{"formula": "β-NaFeO2-type magnesium tin nitride", "case": "T = 600 K", "xc": "DFT (r2SCAN)", "50% thermal conductivity accumulation frequency at 100 nm grain size [cm^-1]": 90, "90% thermal conductivity accumulation frequency at 100 nm grain size [cm^-1]": 239}
{"formula": "GaIrO6Y", "sg": "P-31c", "xc": "DFT (r2SCAN)", "rms vibrational amplitude of yttrium in the c direction at 298 K [Å]": 0.064, "√⟨u_⊥c²⟩ of Y at 298 K [Å]": 0.077, "rms vibrational amplitude of gallium in the c direction at 298 K [Å]": 0.082, "√⟨u_⊥c²⟩ of Ga at 298 K [Å]": 0.063, "rms vibrational amplitude of iridium in the c direction at 298 K [Å]": 0.065, "√⟨u_⊥c²⟩ of Ir at 298 K [Å]": 0.053}